DFT results

Calculations on Mg4VO5 (I4/m, no. 87) with DFT-r2SCAN yield a D_calc of 4.01 g/cm^3, a formation energy ΔE_cp relative to the most competing phases of 24 meV per atom and a cohesion energy of 5.38 eV atom⁻¹.
Calculations on Sr2La2O5 (Cmcm, no. 63) with r2SCAN+rVV10 yield an enthalpy of formation of -3.4 eV atom⁻¹.
Calculations on LaRhO3 (210) (Pnma, no. 62) with DFT-r2SCAN yield a specific surface energy of 1.7 J/m^2.
With r2SCAN+rVV10, we obtain for the (110) surface of Zn3BeSe4 (P-43m) an electron affinity at the semilocal level of 3.42 eV and a semilocal ionization energy of 6.01 eV.
With DFT-r2SCAN, we obtain for a neutral missing N atom in MgNbN2 (P63/mmc, no. 194) a net moment change per monovacancy (ΔM_vac) of 1.54 μ_B.
Calculations on Ca3ZrTi2(BO3)6 (P-3, no. 147) with DFT-r2SCAN yield a compression modulus of 129 GPa.
With DFT-r2SCAN, we obtain for Cu3ScSe3 (R-3) an enthalpy of formation of -0.8 eV atom⁻¹.
Calculations on Pd16ZnSi15 (Cm, no. 8) with DFT-r2SCAN yield a volume per atom of 15 A^3/atom.